First-principles data

According to HSE06, Pb₄SeTe₃ (space group R-3m) has a theoretical band gap of 1.07 eV.
At the PET-OMat-S (machine-learned potential) level, LaTiC (space group Pmmn) shows a softest optical mode frequency at q = 0 (negative if unstable) of 86.15 cm⁻¹.